Simulation summary

compound	symmetry	theory	result
cubic CsFeO<sub>2</sub>	P2<sub>1</sub>3	DFT-PBEsol	total magnetic moment per atom 0.00 μB/atom
Ca4Mg2Sb2S3	P-3m1	r2SCAN+rVV10	modulus of elasticity in shear 34 GPa; Young's modulus 83 GPa
orthorhombic Sc<sub>4</sub>HfN<sub>5</sub>	Immm	DFT-r2SCAN	ΔE<sub>f</sub> -2.19 eV atom⁻¹
monoclinic Ba<sub>2</sub>SnWO<sub>6</sub>	P2<sub>1</sub>/c	DFT-r2SCAN	V/N 16.2 A^3/atom